When PbOsO3 in Fd-3m is calculated with r2SCAN, the maximum magnetic moment on an individual atom is 0.81 μ_B, the magnetization is 0.00 T, the spin polarization ratio at the Fermi energy (absolute value) is 0.0 % and the energy of the lowest non-ferromagnetic order relative to the ferromagnetic state is -93 meV per magnetic atom.
When Mn$_3$Cu$_3$SiAs$_2$ in P$\bar{6}$2m is calculated with r2SCAN, the maximum magnetic moment on an individual atom is 3.87 μ_B, the magnetization is 0.00 T, the spin polarization ratio at the Fermi energy (absolute value) is 0.0 % and the energy of the lowest non-ferromagnetic order relative to the ferromagnetic state is -157 meV per magnetic atom.
We ran r2SCAN+U on huntite-type ErFe₃(BO₃)₄ in R32 (remark: 4f moments left out) and found that its maximum magnetic moment on an individual atom is 4.04 μ_B, its magnetization is 0.00 T and its energy of the lowest non-ferromagnetic order relative to the ferromagnetic state is -25 meV per magnetic atom.
When CrV$_2$O$_6$ in P4$_2$nm is calculated with r2SCAN+U, the maximum magnetic moment on an individual atom is 2.29 μ_B, the magnetization is 0.53 T and the energy of the lowest non-ferromagnetic order relative to the ferromagnetic state is 5 meV per magnetic atom.
When Rb$_2$Mn$_3$S$_4$ in Ibam is calculated with r2SCAN+rVV10, the maximum magnetic moment on an individual atom is 4.07 μ_B, the magnetization is 0.00 T and the energy of the lowest non-ferromagnetic order relative to the ferromagnetic state is -319 meV per magnetic atom.
When Li$_2$VS$_2$ in P$\bar{3}$m1 is calculated with r2SCAN+rVV10, the maximum magnetic moment on an individual atom is 2.43 μ_B and the magnetization is 0.00 T.
We ran r2SCAN on Y2MnFeO6 in P21/c and found that its maximum magnetic moment on an individual atom is 3.83 μ_B, its magnetization is 0.42 T and its energy of the lowest non-ferromagnetic order relative to the ferromagnetic state is -106 meV per magnetic atom.
When Fe$_4$O$_3$(PO$_4$)$_2$ in P$\bar{1}$ is calculated with PBE, the maximum magnetic moment on an individual atom is 3.47 μ_B, the magnetization is 0.00 T and the energy of the lowest non-ferromagnetic order relative to the ferromagnetic state is -458 meV per magnetic atom.
When Rh$_2$FeSb in I4/mmm is calculated with PBE, the maximum magnetic moment on an individual atom is 2.94 μ_B, the magnetization is 0.65 T, the spin polarization ratio at the Fermi energy (absolute value) is 36 % and the energy of the lowest non-ferromagnetic order relative to the ferromagnetic state is 68 meV per magnetic atom. In the lab, Rh2FeSb (phase not stated) shows a saturation moment per atom of 0.7 μB (77 K, in 7 kOe).
We ran r2SCAN on BaMnS$_6$ in R$\bar{3}$ and found that its maximum magnetic moment on an individual atom is 2.85 μ_B, its magnetization is 0.00 T and its energy of the lowest non-ferromagnetic order relative to the ferromagnetic state is -49 meV per magnetic atom.
We ran r2SCAN on Ag$_2$RuTaO$_6$ in C2/c and found that its maximum magnetic moment on an individual atom is 1.49 μ_B, its magnetization is 0.00 T and its energy of the lowest non-ferromagnetic order relative to the ferromagnetic state is -55 meV per magnetic atom.
We ran r2SCAN on Sc2Al in I4/mmm (remark: the magnetic order is undecided) and found that its maximum magnetic moment on an individual atom is 0.41 μ_B, its magnetization is 0.00 T, its spin polarization ratio at the Fermi energy (absolute value) is 0.0 % and its energy of the lowest non-ferromagnetic order relative to the ferromagnetic state is -4 meV per magnetic atom.
When Ni$_2$FeSbO$_6$ in R3 is calculated with r2SCAN+U, the maximum magnetic moment on an individual atom is 3.92 μ_B, the magnetization is 0.11 T and the energy of the lowest non-ferromagnetic order relative to the ferromagnetic state is -61 meV per magnetic atom.
When Fe(OH)Cl2·H2O in P21 is calculated with r2SCAN+rVV10, the maximum magnetic moment on an individual atom is 3.82 μ_B, the magnetization is 0.00 T and the energy of the lowest non-ferromagnetic order relative to the ferromagnetic state is -39 meV per magnetic atom.
When Mn$_3$Fe$_2$CoAs$_3$ in Amm2 is calculated with PBE, the maximum magnetic moment on an individual atom is 3.02 μ_B, the magnetization is 1.20 T, the spin polarization ratio at the Fermi energy (absolute value) is 50 % and the energy of the lowest non-ferromagnetic order relative to the ferromagnetic state is 79 meV per magnetic atom.
We ran r2SCAN on marcasite-type NiSe$_2$ and found that its maximum magnetic moment on an individual atom is 1.18 μ_B and its magnetization is 0.00 T.
We ran r2SCAN+D4 on YMoBr$_6$ in P321 and found that its maximum magnetic moment on an individual atom is 1.89 μ_B and its magnetization is 0.00 T.
We ran r2SCAN+rVV10 on Na$_2$NiBr$_4$ in Cmmm and found that its maximum magnetic moment on an individual atom is 1.57 μ_B, its magnetization is 0.00 T and its energy of the lowest non-ferromagnetic order relative to the ferromagnetic state is -2 meV per magnetic atom.
When Rb3CrO4 in P21/m is calculated with PBE, the maximum magnetic moment on an individual atom is 0.72 μ_B, the magnetization is 0.07 T, the spin polarization ratio at the Fermi energy (absolute value) is 100 % and the energy of the lowest non-ferromagnetic order relative to the ferromagnetic state is 5 meV per magnetic atom.
When monoclinic RbKAgF₆ in #8 is calculated with r2SCAN, the maximum magnetic moment on an individual atom is 0.37 μ_B, the magnetization is 0.00 T and the energy of the lowest non-ferromagnetic order relative to the ferromagnetic state is -2 meV per magnetic atom.
We ran r2SCAN on YMnFeO$_4$ in Imma and found that its maximum magnetic moment on an individual atom is 3.88 μ_B, its magnetization is 0.00 T and its energy of the lowest non-ferromagnetic order relative to the ferromagnetic state is -196 meV per magnetic atom.
When ScCrF$_6$ in Fm$\bar{3}$m is calculated with r2SCAN, the maximum magnetic moment on an individual atom is 2.39 μ_B, the magnetization is 0.00 T and the energy of the lowest non-ferromagnetic order relative to the ferromagnetic state is -2 meV per magnetic atom.
When Mg2AlCr3O8 in R-3m is calculated with HSE06, the maximum magnetic moment on an individual atom is 2.45 μ_B, the magnetization is 0.00 T and the energy of the lowest non-ferromagnetic order relative to the ferromagnetic state is -24 meV per magnetic atom.
When Li$_2$FeSi$_5$O$_{12}$ in C2 is calculated with r2SCAN (remark: the magnetic order is undecided), the maximum magnetic moment on an individual atom is 3.35 μ_B, the magnetization is 0.24 T and the energy of the lowest non-ferromagnetic order relative to the ferromagnetic state is 0.0 meV per magnetic atom.